First-principles data

crystal & space group & case & method & remark & result \\
\hline
Ga$_2$Sc$_3$N$_5$ & I$\bar{4}$m2, no. 119 & (001) biaxial strain, ε = -3.6% & r2SCAN & - & lattice constant a 3.220 Å; lattice constant c 24.73 Å; density 4.460 g/cm³; mean distance to the nearest neighbour 2.019 Å; shortest distance from N to its first shell of neighbours 1.960 Å; longest distance from N to its first shell of neighbours 2.081 Å \\
MgHg2Hf3Ti3Ag3 & Cmm2 & -0.5% uniaxial strain along [010] & HSE06 & - & volume 19.3 Å³ per atom \\
TiTaHfCo$_6$Si$_6$ & Fmm2, no. 42 & 5 GPa & r2SCAN & - & density of states within about 0.4 eV of the Fermi level 0.462 states/eV per atom \\
SnGd$_3$C & Pm$\bar{3}$m, no. 221 & - & MACE-MPA-0 (machine-learned potential) & - & energy of formation -0.64 eV per atom \\
AlPtSr & P2$_1$3, no. 198 & - & PBEsol & - & energy of formation -0.81 eV per atom \\
Al$_2$Zn$_2$Ti$_2$Hf & Cm, no. 8 & Cm configuration, 50% heteroatomic pairs & HSE06 & - & density of states within about 0.4 eV of the Fermi level 0.543 states/eV per atom \\
Mn3PtPd2 & P4/mmm & - & LDA & not the ground state & calculated band gap 0.00 eV \\
InFe$_6$Si & R$\bar{3}$m, no. 166 & treated as non-magnetic & RPA@PBEsol & doubtful: it includes the strain energy of another functional's geometry & energy relative to the ferromagnetic start 302.7 meV per Fe atom \\
Zn$_3$Hg$_3$SSe$_5$ & P3m1, no. 156 & - & PBEsol & - & volume 25.1 Å³ per atom \\
W$_3$HfO$_8$ & C222, no. 21 & - & PBEsol & - & energy of formation -2.23 eV per atom \\
HfTaTi2O8 & C2/m & - & r2SCAN & - & volume 11.4 Å³ per atom \\
ZnIn2Se4 & - & sheet & HSE06+D3(BJ) & doubtful & work function 6.69 eV \\